First-principles data

G₀W₀@r2SCAN run on rhombohedral Mg₂InSbTe₂ in R3m (remark: or more) finished: G0W0 hole effective mass along the heaviest direction = 50 m_e